SrScPd2Al4 [#38] by r2SCAN → spectral reflectance R(λ) at 450 nm 53 %, spectral reflectance R(λ) at 550 nm 53 %, spectral reflectance R(λ) at 633 nm 54 %, spectral reflectance R(λ) at 650 nm 54 %
antiperovskite Fe3SnC [#221] by r2SCAN → spectral reflectance R(λ) at 450 nm 45 %, spectral reflectance R(λ) at 550 nm 46 %, spectral reflectance R(λ) at 633 nm 45 %, spectral reflectance R(λ) at 650 nm 46 %
YPd2P2 [I4/mmm] by r2SCAN → spectral reflectance R(λ) at 450 nm 44 %, spectral reflectance R(λ) at 550 nm 45 %, spectral reflectance R(λ) at 633 nm 44 %, spectral reflectance R(λ) at 650 nm 44 %
Ba2PdPt3Bi4 [#115] by r²SCAN+rVV10 → spectral reflectance R(λ) at 450 nm 41 %, spectral reflectance R(λ) at 550 nm 41 %, spectral reflectance R(λ) at 633 nm 46 %, spectral reflectance R(λ) at 650 nm 49 %
LaMg9Ag2 [I41/amd] by r2SCAN → spectral reflectance R(λ) at 450 nm 64 %, spectral reflectance R(λ) at 550 nm 67 %, spectral reflectance R(λ) at 633 nm 73 %, spectral reflectance R(λ) at 650 nm 74 %
Ti2Ir [#139] by r2SCAN → spectral reflectance R(λ) at 450 nm 56 %, spectral reflectance R(λ) at 550 nm 61 %, spectral reflectance R(λ) at 633 nm 57 %, spectral reflectance R(λ) at 650 nm 57 %
Mg3Ga4 [#71] by r2SCAN → spectral reflectance R(λ) at 450 nm 85 %, spectral reflectance R(λ) at 550 nm 83 %, spectral reflectance R(λ) at 633 nm 79 %, spectral reflectance R(λ) at 650 nm 79 %
Ta2PtSe6 [#12] by r²SCAN+rVV10 → spectral reflectance R(λ) at 450 nm 35 %, spectral reflectance R(λ) at 550 nm 34 %, spectral reflectance R(λ) at 633 nm 34 %, spectral reflectance R(λ) at 650 nm 34 %
CaMgSn [#189] by r2SCAN → spectral reflectance R(λ) at 450 nm 60 %, spectral reflectance R(λ) at 550 nm 58 %, spectral reflectance R(λ) at 633 nm 62 %, spectral reflectance R(λ) at 650 nm 62 %
Sr3Mg2Zn [#123] by r2SCAN → spectral reflectance R(λ) at 450 nm 59 %, spectral reflectance R(λ) at 550 nm 61 %, spectral reflectance R(λ) at 633 nm 57 %, spectral reflectance R(λ) at 650 nm 56 %
Ca3Zn4Sn2 [C2/m] by r2SCAN → spectral reflectance R(λ) at 450 nm 55 %, spectral reflectance R(λ) at 550 nm 63 %, spectral reflectance R(λ) at 633 nm 67 %, spectral reflectance R(λ) at 650 nm 67 %
SrRhCuIn [#160] by r2SCAN → spectral reflectance R(λ) at 450 nm 47 %, spectral reflectance R(λ) at 550 nm 51 %, spectral reflectance R(λ) at 633 nm 54 %, spectral reflectance R(λ) at 650 nm 55 %
TaSbS4 [#10] by r²SCAN+rVV10 → spectral reflectance R(λ) at 450 nm 31 %, spectral reflectance R(λ) at 550 nm 35 %, spectral reflectance R(λ) at 633 nm 45 %, spectral reflectance R(λ) at 650 nm 47 %
ZrNiRhPd [#47] by r2SCAN → spectral reflectance R(λ) at 450 nm 65 %, spectral reflectance R(λ) at 550 nm 61 %, spectral reflectance R(λ) at 633 nm 57 %, spectral reflectance R(λ) at 650 nm 56 %
CaAgGa4 [#63] by r2SCAN → spectral reflectance R(λ) at 450 nm 70 %, spectral reflectance R(λ) at 550 nm 73 %, spectral reflectance R(λ) at 633 nm 72 %, spectral reflectance R(λ) at 650 nm 73 %
Sc4Pd2CuAl [#166] by r2SCAN → spectral reflectance R(λ) at 450 nm 34 %, spectral reflectance R(λ) at 550 nm 37 %, spectral reflectance R(λ) at 633 nm 45 %, spectral reflectance R(λ) at 650 nm 46 %
Ca2YZn3 [#123] by r2SCAN → spectral reflectance R(λ) at 450 nm 51 %, spectral reflectance R(λ) at 550 nm 50 %, spectral reflectance R(λ) at 633 nm 51 %, spectral reflectance R(λ) at 650 nm 51 %
Ta2WMo2Si3 [#72] by r2SCAN → spectral reflectance R(λ) at 450 nm 54 %, spectral reflectance R(λ) at 550 nm 54 %, spectral reflectance R(λ) at 633 nm 56 %, spectral reflectance R(λ) at 650 nm 57 %
ZrPd6Pt5 [Immm] by r2SCAN → spectral reflectance R(λ) at 450 nm 60 %, spectral reflectance R(λ) at 550 nm 66 %, spectral reflectance R(λ) at 633 nm 68 %, spectral reflectance R(λ) at 650 nm 68 %
Li4Nd3Ge4 [#71] by r2SCAN → spectral reflectance R(λ) at 450 nm 44 %, spectral reflectance R(λ) at 550 nm 43 %, spectral reflectance R(λ) at 633 nm 46 %, spectral reflectance R(λ) at 650 nm 46 %
Ti2Ni4GaAl [#123] by r2SCAN → spectral reflectance R(λ) at 450 nm 45 %, spectral reflectance R(λ) at 550 nm 52 %, spectral reflectance R(λ) at 633 nm 46 %, spectral reflectance R(λ) at 650 nm 46 %
Ca2TaPt3Ge4 [#115] by r2SCAN → spectral reflectance R(λ) at 450 nm 45 %, spectral reflectance R(λ) at 550 nm 51 %, spectral reflectance R(λ) at 633 nm 55 %, spectral reflectance R(λ) at 650 nm 54 %
HfAgIn [#59] by r2SCAN → spectral reflectance R(λ) at 450 nm 47 %, spectral reflectance R(λ) at 550 nm 51 %, spectral reflectance R(λ) at 633 nm 48 %, spectral reflectance R(λ) at 650 nm 48 %
Ta2NbP [#63] by r2SCAN → spectral reflectance R(λ) at 450 nm 52 %, spectral reflectance R(λ) at 550 nm 53 %, spectral reflectance R(λ) at 633 nm 56 %, spectral reflectance R(λ) at 650 nm 56 %